GaS, 4 layers, AbbA CaaC AccA CbbC stacking order, stacking listed bottom to top, anions in uppercase by rev-vdW-DF2 with spin-orbit coupling (remark: not checked against measurements) -> mean electrostatic potential at layer 2's atoms minus layer 1's (from the bottom) 26.0 mV, mean electrostatic potential at layer 3's atoms minus layer 2's (from the bottom) 0.0 mV, mean electrostatic potential at layer 4's atoms minus layer 3's (from the bottom) -25.9 mV
4-layer GaSe slab stacked AbbA BaaB AbbA BaaB from bottom to top, stacking listed bottom to top, anions in uppercase by LDA (remark: not checked against measurements) -> mean electrostatic potential at layer 2's atoms minus layer 1's (from the bottom) 10.3 mV, mean electrostatic potential at layer 3's atoms minus layer 2's (from the bottom) 0.0 mV, mean electrostatic potential at layer 4's atoms minus layer 3's (from the bottom) -10.3 mV